Calculated properties

When the reaction [C4H7O2]* + HfCl4 → Cl* + [C4H7O2]HfCl3 at a full inhibitor layer of butanoic acid (bound by nPrCOOH + NH2* → C4H7O2* + NH3; 4.3 per nm²), less one molecule per cell, on amorphous Si₃N₄ with surface densities of 4.3 NH₂ and 4.3 NH per nm² (in-plane cell area 1.16 nm², pressure of the gas 10 Pa) is calculated with transition-state theory on HSE06-D3(BJ)//r2SCAN+rVV10 (remark: not checked against measurements; an unconfirmed saddle; its edge-sharing tetrahedra may be unusually reactive; one patch of a glass that a learned potential made; the slab has a lower form; with estimated vibrations), the log10 of the site-normalised net rate (s⁻¹) at 150 °C, parallel reactions not considered is -11.0, the log10 of the site-normalised net rate (s⁻¹) at 250 °C, parallel reactions not considered is -6.4 and the log10 of the site-normalised net rate (s⁻¹) at 350 °C, parallel reactions not considered is -3.9.
We ran transition-state theory on r2SCAN+rVV10 on the reaction [C8H17S]* + HfCp(NMe2)3 → NMe2* + [C8H17S]Hf(C5H5)(NMe2)2 (HfCp(NMe2)3 = (cyclopentadienyl)tris(dimethylamido)hafnium) at a full inhibitor layer of 1-octanethiol (bound by OctSH → C8H17S* + ½ H2; 6.1 per nm²) on Cu (111), bare (in-plane cell area 1.48 nm², pressure of the gas 10 Pa) (remark: not checked against measurements; a surface atom is drawn up, over an unknown barrier; an inhibitor lifts off the surface, over an unknown barrier; from a constrained structure, not a true saddle; the final products' energy is unknown; with estimated vibrations) and found that its log10 of the site-normalised net rate (s⁻¹) at 150 °C, parallel reactions not considered is -57.5, its log10 of the site-normalised net rate (s⁻¹) at 250 °C, parallel reactions not considered is -47.0 and its log10 of the site-normalised net rate (s⁻¹) at 350 °C, parallel reactions not considered is -39.9.
We ran transition-state theory on r2SCAN+rVV10 on the reaction GaCl3 → GaCl2* + Cl* at a full inhibitor layer of butanethiol (bound by BuSH → C4H9S* + ½ H2; 5.9 per nm²) on Mo (110), bare (in-plane cell area 1.54 nm², pressure of the gas 10 Pa) (remark: not checked against measurements; from a constrained structure, not a true saddle; other bonds change too; the inhibitors move aside, over an unknown barrier; the top may be a constrained point on the way into the layer; with estimated vibrations) and found that its log10 of the site-normalised net rate (s⁻¹) at 150 °C, parallel reactions not considered is -19.0, its log10 of the site-normalised net rate (s⁻¹) at 250 °C, parallel reactions not considered is -15.4 and its log10 of the site-normalised net rate (s⁻¹) at 350 °C, parallel reactions not considered is -12.9.
We ran transition-state theory on ωB97M-V//r2SCAN+rVV10 on the reaction O-H* + RuCpEt(CO)2 → O-Ru(C5H5)(CO)2* + C2H6 (RuCpEt(CO)2 = dicarbonyl(cyclopentadienyl)(ethyl)ruthenium) at a full inhibitor layer of (dimethylamino)trimethylsilane (bound by SiMe3(NMe2) + H* → SiC3H9* + C2H7N; 2.8 per nm²) on a-SiO₂ with an OH site density of 4.1 sites/nm² (in-plane cell area 1.45 nm², pressure of the gas 10 Pa) (remark: not checked against measurements; from a constrained structure, not a true saddle; one patch of a glass that a learned potential made; the final products' energy is unknown; the slab has a lower form; with estimated vibrations) and found that its log10 of the site-normalised net rate (s⁻¹) at 150 °C, parallel reactions not considered is -35.9, its log10 of the site-normalised net rate (s⁻¹) at 250 °C, parallel reactions not considered is -29.2 and its log10 of the site-normalised net rate (s⁻¹) at 350 °C, parallel reactions not considered is -24.7.
We ran transition-state theory on rev-vdW-DF2//r2SCAN+rVV10 on the reaction O-[C4H12NSi]* + Hf(MeCp)2Me2 → O-Hf(MeCp)2Me* + [C4H12NSi]Me (Hf(MeCp)2Me2 = dimethylbis(methylcyclopentadienyl)hafnium) at a full inhibitor layer of bis(dimethylamino)dimethylsilane (bound by SiMe2(NMe2)2 + H* → SiC4H12N* + C2H7N; 1.7 per nm²) on a-HfO₂ with an OH site density of 6.7 sites/nm² (in-plane cell area 1.19 nm², pressure of the gas 10 Pa) (remark: not checked against measurements; crowded by its periodic images; from a constrained structure, not a true saddle; one patch of a glass that a learned potential made; other bonds change too; the final products' energy is unknown; with estimated vibrations) and found that its log10 of the site-normalised net rate (s⁻¹) at 150 °C, parallel reactions not considered is -41.0, its log10 of the site-normalised net rate (s⁻¹) at 250 °C, parallel reactions not considered is -33.8 and its log10 of the site-normalised net rate (s⁻¹) at 350 °C, parallel reactions not considered is -28.9.
When the reaction Mo(NtBu)2(NMe2)2 → Mo(NtBu)(NMe2)2* + NtBu* (Mo(NtBu)2(NMe2)2 = bis(tert-butylimido)bis(dimethylamido)molybdenum) at a full inhibitor layer of acetylacetone (enol) (bound by Hacac → C5H7O2* + ½ H2; 2.7 per nm²), less one molecule per cell, on W (110), bare (in-plane cell area 1.48 nm², pressure of the gas 10 Pa) is calculated with transition-state theory on rev-vdW-DF2//r2SCAN+rVV10 (remark: not checked against measurements; the inhibitors move aside, over an unknown barrier; the product can fall back, so it assumes a further step that takes 1 s; with estimated vibrations), the log10 of the site-normalised net rate (s⁻¹) at 150 °C, parallel reactions not considered is -23.5, the log10 of the site-normalised net rate (s⁻¹) at 250 °C, parallel reactions not considered is -22.8 and the log10 of the site-normalised net rate (s⁻¹) at 350 °C, parallel reactions not considered is -22.3.
We ran transition-state theory on rev-vdW-DF2//r2SCAN+rVV10 on the reaction [C5H7O2]* + Ru(EtCp)(dmpd) → dmpd* + [C5H7O2]Ru(EtCp)* (Ru(EtCp)(dmpd) = (2,4-dimethylpentadienyl)(ethylcyclopentadienyl)ruthenium) at a full inhibitor layer of acetylacetone (enol) (bound by Hacac → C5H7O2* + ½ H2; 3.4 per nm²), less one molecule per cell, on TiN(100) (clean surface) (in-plane cell area 1.78 nm², pressure of the gas 10 Pa) (remark: not checked against measurements; a structure isn't fully relaxed; from a constrained structure, not a true saddle; its electronic state is in doubt; the final products' energy is unknown; with estimated vibrations) and found that its log10 of the site-normalised net rate (s⁻¹) at 150 °C, parallel reactions not considered is -61.3, its log10 of the site-normalised net rate (s⁻¹) at 250 °C, parallel reactions not considered is -49.8 and its log10 of the site-normalised net rate (s⁻¹) at 350 °C, parallel reactions not considered is -42.1.
We ran transition-state theory on rev-vdW-DF2//r2SCAN+rVV10 on the reaction Ru(tmm)(CO)3 → Ru(tmm)(CO)2* + CO* (Ru(tmm)(CO)3 = tricarbonyl(trimethylenemethane)ruthenium) at a full inhibitor layer of bis(dimethylamino)dimethylsilane (bound by SiMe2(NMe2)2 → SiC6H17N2* + ½ H2; 1.2 per nm²), less one molecule per cell, on Pt (111), bare (in-plane cell area 1.67 nm², pressure of the gas 10 Pa) (remark: not checked against measurements; the product can fall back, so it assumes a further step that takes 1 s; with estimated vibrations) and found that its log10 of the site-normalised net rate (s⁻¹) at 150 °C, parallel reactions not considered is 2.4, its log10 of the site-normalised net rate (s⁻¹) at 250 °C, parallel reactions not considered is 2.2 and its log10 of the site-normalised net rate (s⁻¹) at 350 °C, parallel reactions not considered is 2.1.
When the reaction [C6H17N2Si]* + Hf(OtBu)4 → OtBu* + [C6H17N2Si]Hf(OtBu)3* (Hf(OtBu)4 = tetrakis(tert-butoxo)hafnium) at a full inhibitor layer of bis(dimethylamino)dimethylsilane (bound by SiMe2(NMe2)2 → SiC6H17N2* + ½ H2; 1.9 per nm²), less one molecule per cell, on Ru (0001), bare (in-plane cell area 1.57 nm², pressure of the gas 10 Pa) is calculated with transition-state theory on rev-vdW-DF2//r2SCAN+rVV10 (remark: not checked against measurements; from a constrained structure, not a true saddle; the final products' energy is unknown; with estimated vibrations), the log10 of the site-normalised net rate (s⁻¹) at 150 °C, parallel reactions not considered is -27.4, the log10 of the site-normalised net rate (s⁻¹) at 250 °C, parallel reactions not considered is -23.2 and the log10 of the site-normalised net rate (s⁻¹) at 350 °C, parallel reactions not considered is -20.3.
When the reaction [C2H3O2]* + Mo(MeCp)(CO)2(NO) → [C2H3O2]Mo(MeCp)(CO)(NO)* + CO (Mo(MeCp)(CO)2(NO) = dicarbonyl(methylcyclopentadienyl)(nitrosyl)molybdenum) at a full inhibitor layer of acetic acid (bound by AcOH + OH* → C2H3O2* + H2O; 5.4 per nm²) on a-Al₂O₃ with an OH site density of 7.2 sites/nm² (in-plane cell area 1.11 nm², pressure of the gas 10 Pa) is calculated with transition-state theory on optB88-vdW//r2SCAN+rVV10 (remark: not checked against measurements; from a constrained structure, not a true saddle; one patch of a glass that a learned potential made; the reference layer relaxed to a lower form; the slab has a lower form; with estimated vibrations), the log10 of the site-normalised net rate (s⁻¹) at 150 °C, parallel reactions not considered is -11.7, the log10 of the site-normalised net rate (s⁻¹) at 250 °C, parallel reactions not considered is -9.9 and the log10 of the site-normalised net rate (s⁻¹) at 350 °C, parallel reactions not considered is -8.7.
We ran transition-state theory on rev-vdW-DF2//r2SCAN+rVV10 on the reaction [C5H7O2]* + HfCl4 → Cl* + [C5H7O2]HfCl3* at a full inhibitor layer of acetylacetone (enol) (bound by Hacac + OH* → C5H7O2* + H2O; 2.0 per nm²), less one molecule per cell, on a-TiO₂ with an OH site density of 4.1 sites/nm² (in-plane cell area 1.46 nm², pressure of the gas 10 Pa) (remark: not checked against measurements; from a constrained structure, not a true saddle; one patch of a glass that a learned potential made; the product can fall back, so it assumes a further step that takes 1 s; with estimated vibrations) and found that its log10 of the site-normalised net rate (s⁻¹) at 150 °C, parallel reactions not considered is -5.2, its log10 of the site-normalised net rate (s⁻¹) at 250 °C, parallel reactions not considered is -5.2 and its log10 of the site-normalised net rate (s⁻¹) at 350 °C, parallel reactions not considered is -6.6.
We ran transition-state theory on optB88-vdW//r2SCAN+rVV10 on the reaction O-H* + Ru(EtCp)(NC4H4) → O-Ru(NC4H4)* + EtCpH (Ru(EtCp)(NC4H4) = (ethylcyclopentadienyl)(pyrrolyl)ruthenium) on hydroxylated monoclinic ZrO2(-111), with 4.5 bridging OH per nm² (1.33 nm² cell, gas at 10 Pa) (remark: r2SCAN+rVV10 missed its lab check on sticking probabilities; a higher saddle may lie on the way; an upper limit; with estimated vibrations) and found that its log10 of the site-normalised net rate (s⁻¹) at 150 °C, parallel reactions not considered is -12.9, its log10 of the site-normalised net rate (s⁻¹) at 250 °C, parallel reactions not considered is -7.2, its log10 of the site-normalised net rate (s⁻¹) at 350 °C, parallel reactions not considered is -5.0 and its log10 of the site-normalised net rate (s⁻¹) at 450 °C, parallel reactions not considered is -4.0.